First-principles data

| Compound | Symmetry | Method | Real part ε1 of the complex permittivity for 633 nm light | Imaginary part of the dielectric function at 633 nm |
|---|---|---|---|---|
| Tb3CuAl3Ge2 | P-62m | r2SCAN | 3.6 | 26 |
| La2Ir4Sb3As | P-4m2 | r2SCAN | 4.4 | 17 |
| YRuZn2 | P21/m | r2SCAN | -4.7 | 20 |
| Ta2RhPd | I4/mmm | r2SCAN | -7.8 | 29 |
| AgSb2TeS3 | R-3m | r2SCAN+rVV10 | 17 | 6.6 |
| LaAu8Bi3 | R3m | r2SCAN | -1.1 | 30 |
| CoNi9Zn2 | P4/mmm | r2SCAN | -13 | 22 |
| Ba2Au5Ga | I4mm | r2SCAN | -0.37 | 13 |
| Zn2Ga2Sn | I4/mmm | r2SCAN | -44 | 33 |
| TiNb4Ir5 | P4/mmm | r2SCAN | 15 | 26 |
| MgTi4AlN2 | P-6m2 | r2SCAN | 4.0 | 17 |
| Ba2Pd3AgIn4 | P-4m2 | r2SCAN | -13 | 13 |